Computed values

[DFT (PBEsol)] ordered Mg0.5Zn0.5O [R3m, rhombohedral]: conduction-band effective mass = 0.24 mₑ
[rVV10] Sn2PtS6 [P-3m1]: conduction-band effective mass = 0.42 mₑ
[DFT (LDA)] ScBrI2 [C2/m]: conduction-band effective mass = 0.78 mₑ
[HLE16] MgB2GeO6 [R-3, rhombohedral] (remark: doubtful): conduction-band effective mass = 1.34 mₑ
[LDA (VWN)] Ti2Rh2BiAs [P-4m2, tetragonal] (remark: doubtful): conduction-band effective mass = 0.67 mₑ
[hybrid DFT (HSE06)] Cu2MgSiSe2Te2 [C2]: conduction-band effective mass = 0.16 mₑ
[DFT (r2SCAN)] RbICl2 [P63/mmc, hexagonal]: conduction-band effective mass = 1.08 mₑ
[rVV10+SOC] CsRbLi4AsP [Pmm2]: conduction-band effective mass = 0.23 mₑ
[DFT (LDA)] Pb2Cd2S3Se [R-3m]: conduction-band effective mass = 0.19 mₑ
[DFT (PBEsol)] ordered In0.25Ga0.75P0.5Sb0.5 [C2, monoclinic]: conduction-band effective mass = 0.04 mₑ
[DFT (r2SCAN)] KGaO2 [I-42d]: conduction-band effective mass = 0.39 mₑ
[DFT (r2SCAN)] Ga3BP4 [P-4m2, tetragonal]: conduction-band effective mass = 0.35 mₑ